Computed values

MS-PBEl predicts that La₃Zn₂N₃P₂ (space group I4/mmm) has an electronic DOS in a window of about ±0.2 eV centered on the Fermi energy of 0.384 states/eV per atom. OFR2 gives CaYB₂O₆ (space group R3̄) (remark: doubtful: the average over energy may be far from the value at the Fermi level itself, and can even change the other way) an electronic DOS in a window of about ±0.2 eV centered on the Fermi energy of 0.715 states/eV per atom. r2SCAN+rVV10 gives FeB (space group P-6m2) (-0.75% uniaxial strain along [1-100]) an electronic DOS in a window of about ±0.2 eV centered on the Fermi energy of 0.398 states/eV per atom, an average band velocity magnitude at E_F of 3.974 10⁵ m/s, a strain energy per atom of 0.580 meV per atom and an axial stress under uniaxial loading (tensile positive) of -3.102 GPa. BEEF-vdW predicts that Hf₅ZrC₂ (space group C2) has an electronic DOS in a window of about ±0.2 eV centered on the Fermi energy of 0.737 states/eV per atom. HSE gives Fe6AlSi (space group P4/mmm) (remark: doubtful: it relaxed to a cell whose proportions differ from the given one's by over 8%) an electronic DOS in a window of about ±0.2 eV centered on the Fermi energy of 0.446 states/eV per atom, a spin polarization P close to the Fermi level of -47.10 %, an elastic modulus C11 of 155.9 GPa, an elastic modulus C12 of 134.1 GPa, an elastic modulus C13 of 133.8 GPa and an elastic modulus C33 of 172.9 GPa. TASK gives TaCoAg (space group Cmcm) an electronic DOS in a window of about ±0.2 eV centered on the Fermi energy of 0.537 states/eV per atom. AM05 predicts that ZrRuCoMg (space group F4̄3m) has an electronic DOS in a window of about ±0.2 eV centered on the Fermi energy of 0.808 states/eV per atom and an average band velocity magnitude at E_F of 3.581 10⁵ m/s. MS-PBEl gives ZrTiPd₂ (space group P4/mmm) an electronic DOS in a window of about ±0.2 eV centered on the Fermi energy of 0.818 states/eV per atom and an average band velocity magnitude at E_F of 4.090 10⁵ m/s. r²SCAN gives MnNi5Pd2 (space group I4/mmm) (on the lattice of MnNi5Cu2) an electronic DOS in a window of about ±0.2 eV centered on the Fermi energy of 0.787 states/eV per atom, a spin polarization P close to the Fermi level of -48.49 % and a largest atomic spin magnetic moment of 3.441 Bohr magnetons. r²SCAN gives V6RuCo (space group Pm-3) (-0.5% uniaxial strain along [001]) an electronic DOS in a window of about ±0.2 eV centered on the Fermi energy of 0.771 states/eV per atom, a strain energy per atom of 0.337 meV per atom and an axial stress under uniaxial loading (tensile positive) of -1.801 GPa. GGA-PBEsol gives V3PdCu (space group I4mm) (+3% biaxial strain in the (001) plane, other dimensions held) an electronic DOS in a window of about ±0.2 eV centered on the Fermi energy of 0.921 states/eV per atom, a strain energy per atom of 28.41 meV per atom and a ⟨σ_∥⟩ (tension positive) of 11.21 GPa. PBEsol+SOC predicts that VBAsO (space group P4/nmm) has an electronic DOS in a window of about ±0.2 eV centered on the Fermi energy of 0.446 states/eV per atom, a largest atomic spin magnetic moment of 2.293 Bohr magnetons and a largest orbital moment magnitude on any atom of 0.041 Bohr magnetons.